{"formula": "α-quartz SiO₂", "case": "Ge_Si–Sn_Si pair, charge 0, atom: Ge with 4 O at 1.73 to 1.74 Å, part of the defect", "xc": "HSE06 ΔSCF on r2SCAN geometries", "remark": "such values missed their lab check", "Ge 2p core-level shift with respect to Ge_Si in the 0 charge state [eV]": -0.20}
{"formula": "alpha-Al₂O₃", "sg": "R3̄c, No. 167", "case": "Cl_O–Ge_Al pair, charge 0, atom: Ge with 5 O at 1.95 to 2.42 Å and 1 Cl at 2.46 Å, part of the defect", "xc": "HSE06 ΔSCF on r2SCAN geometries", "remark": "such values missed their lab check", "Ge 2p core-level shift with respect to Ge_Al in the +1 charge state [eV]": -2.28}